Q: What does MACE-MPA-0 (machine-learned potential) give for Cu2CrSiSe4 (Pmn21)?
A: The isotropic shear modulus μ (Hill approximation) is 13.30 GPa, the VRH Young's modulus is 37.15 GPa, the ν$_{H}$ is 0.396, the polycrystalline longitudinal sound velocity is 3.978 km s⁻¹, the aggregate shear-wave velocity V$_{S}$ is 1.650 km s⁻¹ and the Debye characteristic temperature from elastic data is 197.7 K.

Q: What does r2SCAN give for Zr3NbTi2Ge4 (Amm2) (+0.8% biaxial strain in the (100) plane)?
A: The reflectance (589 nm) is 49.47 %, the optical constant n at 589 nm is 3.439, the k (589 nm) is 2.741, the optical constant n at 193 nm is 2.127 and the k (193 nm) is 2.600.

Task: estimate the HSE06 result for RhIrRu₄Si₂ (P4̄m2) (on the lattice of Fe4IrRhSi2).
Answer: DOS near E$_{F}$ (about ±0.2 eV) 0.439 states/eV per atom, spin polarization near the Fermi level -11.48 % and maximum local spin moment 2.023 μB

Q: What does rVV10 give for CS$_{2}$ (carbon disulfide) (Cmce, no. 64) (at 4 GPa)?
A: The min. optical phonon freq. at Γ (imag. as negative) is 72.79 cm^-1.